With GGA-PBEsol, we obtain for CoCu₆Al in P4/mmm, No. 123 a magnetization M of 0.00 μB/atom.
With TM, we obtain for Os₃O₆Br₅Cl in Fmm2, No. 42 an electronic DOS in a window of about ±0.4 eV centered on the Fermi energy of 0.671 states/eV per atom.
Calculations on V₂Sn₃S₂Se₈ in P3m1, No. 156 with rev-vdW-DF2 yield a formation enthalpy of -0.45 eV atom⁻¹.
With PET-OMat-S (machine-learned potential), we obtain for Au4In3Sb in I4/mmm a frequency of the lowest Γ-point optical mode (negative values denote imaginary frequencies) of 16.91 1/cm.
With HSE, we obtain for PbZrO₃ (lead zirconate) in R-3, No. 148 (remark: doubtful: it relaxed to a cell whose proportions differ from the given one's by over 8%) a computed lowest direct bandgap of 4.894 eV and a hole effective mass m_h* harmonically averaged over directions of 0.676 m_0.
Calculations on Ruddlesden–Popper Sr3Ti2O7 in I4/mmm with r²SCAN yield a computed lowest direct bandgap of 2.643 eV.
With HSE06+D3, we obtain for Ne (neon) in Im-3m, No. 229 a computed band gap E_g of 14.69 eV. As measured, Ne (solid, Fm-3m) has a band gap of 21.5 eV (4.2 K, exciton absorption series limit).
With DFT-LDA, we obtain for RbLiCoSe₂ in I-4m2, No. 119 (on the lattice of RbLiCdSe2) a computed band gap E_g of 0.00 eV.
Calculations on B₂AsN in R3m, No. 160 with r²SCAN yield an average volume per atom of 9.7 Å³ per atom.
With PET-MAD-S 1.6 (machine-learned potential), we obtain for Sc₄SeS₄ in C2/m, No. 12 a bulk modulus K of 68 GPa.
With GAM, we obtain for Ti₃Co₄ in I4/mmm, No. 139 a formation enthalpy of -0.08 eV atom⁻¹.
Calculations on SnHf₂S₂Se₄ in P3m1, No. 156 with OFR2 yield a hole effective mass m_h* harmonically averaged over directions of 0.292 m_0.
With PET-OMAD-S (machine-learned potential), we obtain for Ti5NbIr6 in Immm an average volume per atom of 14.7 Å³ per atom.
With HSE, we obtain for InTlH₆ in Fm-3m, No. 225 an electronic DOS in a window of about ±0.2 eV centered on the Fermi energy of 0.115 states/eV per atom.
Calculations on ScInSeTe₂ in R-3m, No. 166 (R-3m order with 33% unlike pairs) with GAM (remark: doubtful: it includes the strain energy of another functional's geometry) yield a relative energy taking the R-3m atomic ordering with 0% unlike-species pairs as zero of 8.782 meV per atom.
Calculations on InN (indium nitride) in R3m, No. 160 with HSE yield a computed band gap E_g of 0.54 eV. Experimentally, InN (phase not stated) has a band gap of 0.7 eV (approximate, revised value).
With r²SCAN, we obtain for Sc₂TiN₃ in Cmmm, No. 65 a ρ_calc of 4.671 g/cm3, an avg. NN distance r_NN of 2.168 Å, a unit-cell parameter a of 4.409 Å, a unit-cell edge length b of 13.20 Å and a lattice constant c of 4.395 Å.
Calculations on Sn₂In₂Te₅ in P-3m1, No. 164 with vdW-DF2 yield an electronic DOS in a window of about ±0.2 eV centered on the Fermi energy of 0.418 states/eV per atom.
With GGA-PBEsol, we obtain for Fe₅BPb₂ in I4/mcm, No. 140 (remark: doubtful: it relaxed to a cell whose proportions differ from the given one's by over 8%) a frequency of the lowest Γ-point optical mode (negative values denote imaginary frequencies) of -144.9 1/cm.
With DFT-LDA, we obtain for CdClI in P2₁/m, No. 11 (+2.4% uniaxial strain along [001]) a hole effective mass m_h* harmonically averaged over directions of 0.696 m_0.
Calculations on WMo₂Se₆ in P-6m2, No. 187 (+1.5% biaxial strain in the (0001) plane) with r2SCAN+D3(BJ) yield a hole effective mass m_h* harmonically averaged over directions of 0.935 m_0, an elastic strain energy of 6.240 meV per atom and an avg. in-plane stress (+ = tension) of 3.202 GPa.
With HSE12s, we obtain for CoAl₃ in P6₃/mmc, No. 194 (+1.5% uniaxial strain along [0001]) a computed band gap E_g of 0.00 eV.
Calculations on CdGa₄Se₇ in C2/c, No. 15 with r²SCAN yield a mean radius of the first coordination shell around the selenium site of 2.418 Å.
With HSE, we obtain for Ag₂Al₂S₃Te in C2, No. 5 (+1.6% uniaxial strain along [001], other dimensions held) an avg. NN distance r_NN of 2.392 Å, a minimum first-shell coordination distance d_min of Al of 2.270 Å and a maximum distance from Al to its first-shell neighbors of 2.278 Å.